{"compound": "CdGa2S2Se2", "space_group": "C2", "method": "SevenNet-l3i5 (machine-learned potential)", "E_f [eV/atom]": -0.66}
{"compound": "Al3P2As", "space_group": "I-4m2", "method": "PBE+D3(BJ)", "second-order elastic constant C33 [GPa]": 122.4, "second-order elastic constant C44 [GPa]": 58.23, "VRH Poisson's ratio": 0.273, "empirically estimated Vickers hardness [GPa]": 6.736, "longitudinal sound speed in the polycrystalline material [km s⁻¹]": 7.070, "transverse acoustic velocity vT in polycrystalline form [km s⁻¹]": 3.952}
{"compound": "O4SeTeY4", "space_group": "C2/m", "method": "PBE+D3(BJ)", "direction-averaged hole mass mh (harmonic mean) [m₀]": 0.427}
{"compound": "Cd3S2Se", "space_group": "P2/m", "system": "-0.8% isotropic strain within the (001) plane", "method": "GGA-PBEsol", "first-shell Cd bond distance (max.) [angstrom]": 2.791, "εzz (z normal to the (001) plane) [%]": 0.769}
{"compound": "Sr2CaMoO6", "space_group": "Fm-3m", "system": "at 4.5 GPa", "method": "GGA-PBEsol", "remark": "doubtful", "direction-averaged hole mass mh (harmonic mean) [m₀]": 1.538}
{"compound": "SSe7W4", "space_group": "Pm", "method": "r²SCAN", "calculated minimum direct band gap [eV]": 1.242}
{"compound": "AlN4Y3", "space_group": "R-3m", "method": "r2SCAN+rVV10", "mean atomic volume [A^3/atom]": 13.0}
{"compound": "O3PbZr", "space_group": "Pnma", "system": "+3% strain applied along the [010] axis", "method": "GGA-PBEsol", "remark": "doubtful", "direction-averaged hole mass mh (harmonic mean) [m₀]": 0.857}
{"compound": "beta-Ga2O3", "system": "+3% strain applied along the [100] axis", "method": "PET-OMat-S (machine-learned potential)", "total energy per atom referenced to zero strain [meV per atom]": 4.230, "uniaxial tensile stress (negative in compression) [GPa]": 4.082}
{"compound": "BiPb11", "space_group": "Pmm2", "system": "+1.6% strain applied along the [001] axis", "method": "GGA-PBEsol", "remark": "doubtful: the k-mesh, or the interpolation on it, may be too coarse", "lattice parameter a [angstrom]": 3.454, "b-axis lattice constant [angstrom]": 17.06, "c [angstrom]": 6.109, "average nearest-neighbour interatomic distance [angstrom]": 3.453, "minimum distance from Bi to its nearest neighbors [angstrom]": 3.454, "first-shell Bi bond distance (max.) [angstrom]": 3.558}
{"compound": "AlInN3Y", "space_group": "I4mm", "system": "pressurized to 10 GPa", "method": "GGA-PBEsol", "calculated minimum direct band gap [eV]": 0.883}
{"compound": "Cr4O15Sr6Y2", "space_group": "C2", "method": "PBE+U", "largest single-site spin moment (m_max) [Bohr magnetons]": 2.880}
{"compound": "LiMnAsO4", "space_group": "I-4", "system": "+1.6% uniaxial strain along [001]", "method": "mBJ", "largest single-site spin moment (m_max) [Bohr magnetons]": 4.609}
{"compound": "Be2C", "space_group": "Fm-3m", "system": "+1.5% uniaxial strain along [110]", "method": "PW91", "calculated minimum direct band gap [eV]": 3.980}
{"compound": "Hf2O10Zr3", "space_group": "R-3m", "system": "-1.5% isotropic strain within the (11-20) plane", "method": "GGA-PBE", "direction-averaged hole mass mh (harmonic mean) [m₀]": 0.710, "total energy per atom referenced to zero strain [meV per atom]": 6.661, "direction-averaged in-plane stress σip (positive for tension) [GPa]": -6.267}
{"compound": "rhombohedral SnTe", "method": "DFT-LDA", "modulus of rigidity (Hill average) [GPa]": 32.81, "VRH Young's modulus [GPa]": 80.87, "second-order elastic constant C11 [GPa]": 92.70, "second-order elastic constant C12 [GPa]": 20.37, "second-order elastic constant C13 [GPa]": 38.26, "second-order elastic constant C33 [GPa]": 74.33, "experiment": "SnTe (Fm-3m): shear modulus 19.7 GPa (ultrasonic pulse echo), Young's modulus 51.2 GPa (ultrasonic pulse echo)"}